DFT results

## monoclinic ZrO2 (P21/c), Pd on Zr's site, net spin 0 μB at charge 0 and 1 μB at charge -1
HISS results
remark: this method missed its lab check
(−1/0) acceptor level above the valence band: 2.59 eV
(−1/0) acceptor level below the conduction band: 3.54 eV

## carbon substituting for oxygen together with added hydrogen near the amorphous Al$_{2}$O$_{3}$/amorphous In$_{3}$GaZn$_{2}$O$_{8}$ interface, a-In$_{3}$GaZn$_{2}$O$_{8}$ side of interface 1, d = 2.3 Å
HSE06 results
remark: one site in one model; the passivant doesn't stay bonded at the defect; its depth differs with its charge
net spin magnetic moment in charge state +7: 0.00 μB

## amorphous indium gallium zinc oxide with an atomic ratio of In:Ga:Zn = 2:1:1, In atom (bonded to 5 O; 3.48 Å from the defect) at an O vacancy (charge +2; the missing O was bonded to 2 In, 1 Ga and 1 Zn; nearest metals In at 2.1 Å, Ga at 2.4 Å, In at 2.7 Å, Zn at 2.7 Å and In at 3.5 Å)
HSE06 on r²SCAN geometries results
remark: such values missed their lab check, which had only other elements; a learned potential made the glass
quadrupole coupling constant C_Q of ¹¹⁵In: -335 MHz

## HCOOH* → HCOO* + H* on Mo(110) precovered with 7.1 CO/nm², surface cell area 1.12 nm²
r²SCAN+rVV10//rev-vdW-DF2 results
remark: the same calculation in rev-vdW-DF2 missed its lab check on clean surfaces' barriers; the layer rearranges into a higher form than its reference, and a lower one may exist; any barrier to entering the layer is left out
apparent activation barrier, referenced to the gas-phase reactant: -0.95 eV

## aqueous acid attack by H$_{3}$O⁺ on cluster-modeled ZnS (Zn(OH)(H$_{2}$O)$_{2}$-SH) with hydrolytic Zn-S bond rupture, reactants plus 3 explicit H2O, etchant conc. 1 M, hydrolysis route
r²SCAN-D4/SMD//B3LYP-D4 results
remark: this method missed its lab check; includes the metal's uptake of water; the metal may hold too few waters
ΔG of the reactant complex vs. separated reactants (25 °C): -44.1 kJ/mol
ΔG$_{TS}$ relative to the free reactants for Zn–S bond scission at 25 °C: 11.8 kJ/mol
Gibbs free energy of the product complex relative to the separated reactants at 25 °C: -10.0 kJ/mol

## amorphous Ga-Zn oxide (Ga:Zn = 1:5), O atom (bonded to 1 Ga and 3 Zn; 3.53 Å from the defect) at interstitial H (charge -1; as a hydroxyl; nearest metals Zn at 2.3 Å, Zn at 2.3 Å, Zn at 2.4 Å, Zn at 2.6 Å and Zn at 2.9 Å)
LAK on r²SCAN geometries results
remark: such values missed their lab check; a learned potential made the glass; it may ionize in a larger cell; metals trap two of the electrons, and in HSE06 such forms are almost never as stable as charge +1; includes a lasting rearrangement of the glass
NQCC C_Q for ¹⁷O: -1.25 MHz

## Hf solute at the Cu(111)∥BLG coincidence-lattice interface, most stable interstitial site, one solute atom per 0.66 nm², matched at 12:13 surface cells, rotated by 16.1°, graphene strained by -1.5% and -1.5%
r²SCAN+rVV10 results
remark: not checked against measurements; an idealized interface, with no sites tried inside the graphene
solute segregation energy, referenced to a substitutional site in bulk Cu (negative values favour segregation): 1.11 eV

## monoclinic Ga$_{2}$O$_{3}$, substitutional phosphorus on the oxygen site (PO), O sublattice position coordinated by 3 Ga atoms, mean separation 1.91 Å, total spin magnetization 1 μB (charge state +2), 0 μB (charge state +1), metastable state of the +1 defect
HISS results
remark: one charge is never the lowest (negative U); the host also self-traps holes; such barriers missed their lab check, and real ones can be far lower
classical hole-capture energy barrier from the crossing of the configuration-coordinate curves, initial charge +1: 0.53 eV
E$_{b}$ (Marcus), hole capture, q = +1: 0.40 eV

## excess W atom in non-crystalline TiO$_{2}$, net charge +4, mean of per-cell minimum-energy sites
r2SCAN results
remark: a learned potential made the glass; charge or spin leaves the guest in some cells
net Bader charge of W: 2.73 e
net magnetic moment (spin): 0.7 μB

## amorphous gallium-zinc oxide (5:1 Ga:Zn), Zn atom (bonded to 5 O; 3.67 Å from the defect) at interstitial H (charge +1; as a hydroxyl; nearest metals Ga at 2.4 Å, Ga at 2.5 Å, Ga at 2.7 Å, Ga at 3.1 Å and Ga at 3.4 Å)
LAK on r²SCAN geometries results
remark: such values missed their lab check; a learned potential made the glass; includes a lasting rearrangement of the glass
⁶⁷Zn quadrupole coupling constant (C_Q): 35.1 MHz

## Se vacancy near the interface of amorphous Al$_{2}$O$_{3}$ on monolayer WSe$_{2}$, depth 1.5 Å in the WSe$_{2}$ monolayer from interface 2, 3 W neighbours
HSE06+D3(BJ) results
remark: one site in one model; not converged with the cell's size; this method missed its lab check
effective Hubbard correlation energy U of the defect at charge -1: 0.54 eV

## ordered ZnSe$_{0.25}$S$_{0.75}$ (P-43m), substitutional germanium on the zinc site (GeZn), ordered phase of the alloy
HSE06 results
remark: a further charge may be stable
highest stable charge state: 2 e
lowest stable net charge: 0.00 e

## amorphous indium gallium zinc oxide with an atomic ratio of In:Ga:Zn = 1:4:1, O atom (bonded to 2 Ga and 1 Zn; 2.69 Å from the defect) at an O vacancy (charge +2; the missing O was bonded to 1 In, 1 Ga and 1 Zn; nearest metals Ga at 2.4 Å, Zn at 2.6 Å, In at 2.6 Å, Ga at 2.8 Å and Ga at 2.9 Å)
LAK on r²SCAN geometries results
remark: such values missed their lab check; a learned potential made the glass
NQCC C_Q for ¹⁷O: 4.93 MHz

## reaction iPr-amd* → CH3CH(CH2)NC(CH3)NCH(CH3)CH3* + H* on Ni/Si-terminated NiSi(010) (axes b < a < c), iPr-amd: N,N'-diisopropylacetamidinate
harmonic transition-state theory on optB88-vdW//rev-vdW-DF2 results
remark: the same calculation in rev-vdW-DF2 missed its lab check on barriers
lg(k$_{fwd}$/s⁻¹) at 200 °C: 2.1
lg(k$_{fwd}$/s⁻¹) at 300 °C: 3.8
lg(k$_{fwd}$/s⁻¹) at 400 °C: 5.1
log10 of the backward rate constant in site⁻¹ s⁻¹ at 300 °C and unit coverages: -0.3

## c-BN, magnesium-vacancy pair (MgB–VN), charge -1, spin 1/2, about Cs symmetry, nucleus: B with 3 N at 1.54 to 1.55 Å, with the most spin
HSE06 results
remark: in a test radical the isotropic part was over 25% off the all-electron value
isotropic component of the boron-11 hyperfine interaction: 249 MHz
¹¹B anisotropic hyperfine constant b (A∥ = a + 2b): 39.2 MHz

## RuF5* dissociation to RuF4* + F* on C2H5/Ru(0001) with 4.9 C2H5 species/nm², 1.02 nm² cell
r²SCAN+rVV10//rev-vdW-DF2 results
remark: the same calculation in rev-vdW-DF2 missed its lab check on clean surfaces' barriers; the layer has a lower arrangement that the search missed; the search may have missed a lower arrangement of the layer; any barrier to entering the layer is left out; further bonds break past the saddle
apparent activation barrier, referenced to the gas-phase reactant: -4.46 eV